Computed values

formula, space group, case, method, result, lab value
A-type Y2O3, P-3m1, "(11-20) surface, 5.5 Å film", SevenNet-0 (machine-learned potential), specific surface energy 1.44 J m-2, "Y2O3 (cubic, Ia-3): mean surface energy = 1.66 J/m² (surface enthalpy)"
CoMg4O5, "R-3m, #166", "N replacing O (N_O) (site 1 of 3), 20% N doping", DFT-PBEsol, cell spin magnetic moment 0.000 μ_B; largest local magnetic moment (spin contribution) 0.000 μ_B, -